NaMn$_{6}$N$_{9}$ (P$\bar{6}$2m, no. 189), double counting: following, bands: pbesol, kelvin: 600 | PBEsol+DMFT at 600 K, paramagnetic | paramagnet's gap by DMFT 0.0 eV | mass enhancement by DMFT 1.60 | electronic heat capacity coefficient γ by DMFT, per formula unit 39.3 mJ/(mol K²) | paramagnet's largest lasting local moment along one axis by DMFT 0.60 μB | largest instantaneous local moment along one axis by DMFT 2.02 μB
Fe$_{7}$Si (Pm$\bar{3}$, no. 200), u: 7.6, double counting: fixed, bands: pbesol, kelvin: 600 | PBEsol+DMFT at 600 K with U = 7.6 eV and a fixed double counting, paramagnetic | paramagnet's gap by DMFT 0.0 eV | mass enhancement by DMFT 4.27 | electronic heat capacity coefficient γ by DMFT, per formula unit 239.4 mJ/(mol K²) | paramagnet's largest lasting local moment along one axis by DMFT 1.68 μB | largest instantaneous local moment along one axis by DMFT 2.32 μB
Li7Ni2N3 (P-3m1), double counting: fixed, bands: r2scan, kelvin: 600 | r2SCAN+DMFT at 600 K with a fixed double counting, paramagnetic | paramagnet's gap by DMFT 0.0 eV | paramagnet's largest lasting local moment along one axis by DMFT 0.52 μB | largest instantaneous local moment along one axis by DMFT 1.08 μB
Ru3V2O10 (P42/mnm), double counting: fixed, bands: pbesol, kelvin: 600 | PBEsol+DMFT at 600 K with a fixed double counting, paramagnetic | paramagnet's gap by DMFT 0.0 eV | mass enhancement by DMFT 1.70 | electronic heat capacity coefficient γ by DMFT, per formula unit 35.9 mJ/(mol K²) | paramagnet's largest lasting local moment along one axis by DMFT 0.92 μB | largest instantaneous local moment along one axis by DMFT 1.76 μB
Ti$_{4}$MnN$_{2}$ (Cmcm, no. 63), double counting: fixed, bands: r2scan, kelvin: 600 | r2SCAN+DMFT at 600 K with a fixed double counting, paramagnetic | paramagnet's gap by DMFT 0.0 eV | mass enhancement by DMFT 1.22 | electronic heat capacity coefficient γ by DMFT, per formula unit 6.6 mJ/(mol K²) | paramagnet's largest lasting local moment along one axis by DMFT 0.28 μB | largest instantaneous local moment along one axis by DMFT 1.95 μB
Fe$_{6}$Al$_{2}$C (Fm$\bar{3}$m, no. 225), double counting: fixed, bands: r2scan, kelvin: 600 | r2SCAN+DMFT at 600 K with a fixed double counting, paramagnetic | paramagnet's gap by DMFT 0.0 eV | paramagnet's largest lasting local moment along one axis by DMFT 0.75 μB | largest instantaneous local moment along one axis by DMFT 1.86 μB
Zr$_{2}$NbGe$_{2}$ (P4/mbm, no. 127) | r2SCAN+DMFT at 600 K with a fixed double counting, paramagnetic | paramagnet's gap by DMFT 0.0 eV | mass enhancement by DMFT 1.06 | electronic heat capacity coefficient γ by DMFT, per formula unit 4.4 mJ/(mol K²) | largest instantaneous local moment along one axis by DMFT 1.73 μB | paramagnet's largest lasting local moment along one axis by DMFT 0.11 μB
LaCoNi$_{4}$ (Cmmm, no. 65), double counting: fixed, bands: pbesol, kelvin: 600 | PBEsol+DMFT at 600 K with a fixed double counting, paramagnetic | paramagnet's gap by DMFT 0.0 eV | mass enhancement by DMFT 2.04 | electronic heat capacity coefficient γ by DMFT, per formula unit 57.1 mJ/(mol K²) | paramagnet's largest lasting local moment along one axis by DMFT 0.96 μB | largest instantaneous local moment along one axis by DMFT 1.63 μB
Cr3GaC (Pm-3m), double counting: fixed, bands: pbesol, kelvin: 600 | PBEsol+DMFT at 600 K with a fixed double counting, paramagnetic | paramagnet's gap by DMFT 0.0 eV | mass enhancement by DMFT 3.20 | electronic heat capacity coefficient γ by DMFT, per formula unit 51.6 mJ/(mol K²) | paramagnet's largest lasting local moment along one axis by DMFT 1.61 μB | largest instantaneous local moment along one axis by DMFT 2.53 μB
NaNb$_{6}$Se$_{8}$ (P$\bar{3}$, no. 147) | PBEsol+DMFT at 600 K with a fixed double counting, paramagnetic | paramagnet's gap by DMFT 0.0 eV | mass enhancement by DMFT 1.10 | electronic heat capacity coefficient γ by DMFT, per formula unit 6.8 mJ/(mol K²) | largest instantaneous local moment along one axis by DMFT 1.66 μB | paramagnet's largest lasting local moment along one axis by DMFT 0.06 μB
VRhBi (F$\bar{4}$3m, no. 216), double counting: fixed, kelvin: 600 | PBEsol+DMFT at 600 K with a fixed double counting, paramagnetic | paramagnet's gap by DMFT 0.0 eV | mass enhancement by DMFT 2.60 | electronic heat capacity coefficient γ by DMFT, per formula unit 39.6 mJ/(mol K²) | paramagnet's largest lasting local moment along one axis by DMFT 1.60 μB | largest instantaneous local moment along one axis by DMFT 2.40 μB
Zr$_{2}$Ti$_{6}$CrMn$_{6}$Fe$_{9}$ (R$\bar{3}$m, no. 166), double counting: fixed, bands: pbesol, kelvin: 600 | PBEsol+DMFT at 600 K with a fixed double counting, paramagnetic | paramagnet's gap by DMFT 0.0 eV | mass enhancement by DMFT 2.05 | electronic heat capacity coefficient γ by DMFT, per formula unit 211.0 mJ/(mol K²) | paramagnet's largest lasting local moment along one axis by DMFT 1.08 μB | largest instantaneous local moment along one axis by DMFT 2.34 μB
Co$_{4}$Ni (I4/m, no. 87), double counting: fixed, bands: pbesol, kelvin: 600 | PBEsol+DMFT at 600 K with a fixed double counting, paramagnetic | paramagnet's gap by DMFT 0.0 eV | mass enhancement by DMFT 2.24 | electronic heat capacity coefficient γ by DMFT, per formula unit 72.1 mJ/(mol K²) | paramagnet's largest lasting local moment along one axis by DMFT 0.82 μB | largest instantaneous local moment along one axis by DMFT 1.63 μB
V2Fe4BeSi (P4/mmm), double counting: fixed, bands: pbesol, kelvin: 600 | PBEsol+DMFT at 600 K with a fixed double counting, paramagnetic | paramagnet's gap by DMFT 0.0 eV | paramagnet's largest lasting local moment along one axis by DMFT 0.07 μB | largest instantaneous local moment along one axis by DMFT 1.74 μB
CrRu4Ga2Al (I4mm), double counting: following, kelvin: 600 | PBEsol+DMFT at 600 K, paramagnetic | paramagnet's gap by DMFT 0.0 eV | paramagnet's largest lasting local moment along one axis by DMFT 2.40 μB | largest instantaneous local moment along one axis by DMFT 2.86 μB
V$_{6}$InSn (Amm2, no. 38) | PBEsol+DMFT at 600 K with a fixed double counting, paramagnetic | paramagnet's gap by DMFT 0.0 eV | mass enhancement by DMFT 1.48 | electronic heat capacity coefficient γ by DMFT, per formula unit 38.0 mJ/(mol K²) | largest instantaneous local moment along one axis by DMFT 2.01 μB | paramagnet's largest lasting local moment along one axis by DMFT 0.47 μB